Simulation summary

With DFT-HSE06, we obtain for SrSnF6 (R-3) an elastic constant C33 of 54.95 GPa, an elastic constant C44 of 41.02 GPa, a Hill-averaged Poisson ratio of 0.317, a speed of sound (longitudinal, polycrystalline) of 4.722 km s⁻¹, a transverse elastic wave velocity in the polycrystal of 2.446 km s⁻¹ and an elastic-constant Debye temperature TD of 295.1 K.

Calculations on Ge3Si2C (I-4m2) with DFT-PBEsol yield an elastic constant C33 of 171.4 GPa, an elastic constant C44 of 77.54 GPa, a Hill-averaged Poisson ratio of 0.234, an empirical-model Hv of 9.595 GPa, a speed of sound (longitudinal, polycrystalline) of 6.430 km s⁻¹ and a transverse elastic wave velocity in the polycrystal of 3.789 km s⁻¹.